First-principles data

Compound & Symmetry & Method & Result \\
\hline
hexagonal Ca$_5$Al$_5$Bi & P-6m2 & r²SCAN & mean Bader basin volume (Ca) 16.3 Å³; mean Bader basin volume (Al) 28.0 Å³; mean Bader basin volume (Bi) 60.4 Å³ \\
cubic CuCr$_5$S$_8$ & F-43m & r²SCAN & reflectance (450 nm) 34 %; reflectance (550 nm) 32 %; reflectance (633 nm) 31 %; reflectance (650 nm) 30 % \\
orthorhombic calcium metatantalate & - & r²SCAN & gap slope with pressure 28.2 meV/GPa; theoretical gap slope with log volume -3.95 eV; theoretical least direct gap slope with log volume -3.86 eV; hydrostatic bulk modulus 140 GPa \\
tetragonal Y$_2$FePt$_9$ & P4/mmm & r²SCAN & mean Bader basin volume (Y) 12.1 Å³; mean Bader basin volume (Fe) 9.7 Å³; mean Bader basin volume (Pt) 18.1 Å³ \\